First-principles data

At the transition-state theory on HSE06-D3(BJ)//r2SCAN+rVV10 level, the etch step (*N)3Si(NH2) + HCl(g) → (*N)3SiCl + NH3(g) (HCl replacing NH2) on amorphous Si3N4 slab bearing 4.3 NH2 and 4.3 NH per square nanometer of surface (Si site with initial Si-N bond lengths of 1.72, 1.75, 1.77 and 1.77 Å, cleavage of the 1.72 Å bond, 1.16 nm² surface cell) (remark: r2SCAN+rVV10 missed its lab check on barriers; a higher saddle may lie on the way; its edge-sharing tetrahedra may be unusually reactive; one patch of a glass that a learned potential made; one site of one small amorphous model; the saddle covers only a later part of the step; the surface is metastable, as it has a lower form) shows a common logarithm of the rate in s⁻¹ per empty site for crossing the barrier from the gas at 1 Torr and 600 °C of -0.9, a common logarithm of the rate coefficient in s⁻¹ for crossing the barrier from the adsorbed state at 25 °C of -18.4, a common logarithm of the rate coefficient in s⁻¹ for crossing the barrier from the adsorbed state at 250 °C of -4.8 and a common logarithm of the rate coefficient in s⁻¹ for crossing the barrier from the adsorbed state at 600 °C of 2.6.

According to r2SCAN+rVV10//rev-vdW-DF2, the reaction W(CH3)* → W* + CH3* on Si-terminated tetragonal WSi2(112) precovered with 14.5 Si per nm² (1.24 nm² cell) (remark: the same calculation in rev-vdW-DF2 missed its lab check on clean surfaces' barriers; the surface itself rearranges; the search may have missed a lower arrangement of the layer) has an activation barrier relative to the adsorbed reactant of 0.73 eV.

At the transition-state theory with Eckart tunneling on r2SCAN-D4//ωB97X-D3(BJ) level, the protonolysis reaction SnH(CH3)3(g) + H2(g) → SnH2(CH3)2(g) + CH4(g) (remark: the same calculation in ωB97M-V missed its lab check on rates) shows a log10 of the high-pressure-limit rate constant (cm³ molecule⁻¹ s⁻¹) at 100 °C of -45.5, a log10 of the high-pressure-limit rate constant (cm³ molecule⁻¹ s⁻¹) at 200 °C of -39.2, a log10 of the high-pressure-limit rate constant (cm³ molecule⁻¹ s⁻¹) at 300 °C of -34.6 and a log10 of the high-pressure-limit rate constant (cm³ molecule⁻¹ s⁻¹) at 400 °C of -31.3.

According to r2SCAN+rVV10, the reaction ZrI* + F* + HI(g) → ZrI2* + HF(g) at a top Zr atom (originally bonded to 6 F; already out on the surface, 6.4 Å from its lattice site) on F-covered monoclinic ZrO2(-111), 18.0 F atoms/nm² (1.33 nm² cell of a rebuilt version of the surface) (remark: not checked against measurements; a state may be metastable; the surface has many rebuilt forms, and lower ones may exist; the surface is metastable, as it has a lower form) has a ligand-uptake reaction energy of 0.36 eV.